{"compound": "amorphous In-Zn oxide (In:Zn = 1:2)", "system": "Zn atom (bonded to 5 O at 2.04 to 2.35 Å), defect-free, quenched sample 5", "method": "r²SCAN", "remark": "such values missed their lab check; a learned potential made the glass", "⁶⁷Zn C_Q [MHz]": -16.2, "quadrupolar asymmetry parameter η_Q": 0.85}
{"compound": "amorphous In-Ga-Zn oxide (In:Ga:Zn = 3:1:2)", "system": "Zn atom (bonded to 4 O; 2.97 Å from the defect) at an O vacancy (charge 0; the missing O was bonded to 3 In and 1 Ga; nearest metals In at 1.5 Å, Ga at 1.8 Å, In at 2.3 Å, In at 2.4 Å and Zn at 3.0 Å)", "method": "HSE06 on r²SCAN geometries", "remark": "such values missed their lab check; a learned potential made the glass; it may ionize in a larger cell", "⁶⁷Zn C_Q [MHz]": 27.1}